According to DFT-PBE, InGa5N6 (space group R3) has a V/N of 12.4 Å³ per atom.